[r²SCAN+rVV10] bare (100)-oriented germanium surface with asymmetric dimers in a primitive (2×2) pattern, Co atom (bonded to 5 C and Co, and to Ge of the surface) of intact adsorbed dicobalt hexacarbonyl tert-butylacetylene, adsorbed at an areal density of 0.78/nm² (remark: partly dissociated, with a bond stretched by over 18%): minimum Co–C bond length = 1.75 Å, largest bond length d(Co–C) = 2.24 Å, internuclear distance of the cobalt-cobalt bond = 2.49 Å, Co–Ge(surf) bond length = 2.47 Å, height above the topmost non-hydrogen atom of the adsorbate-free surface = 2.0 Å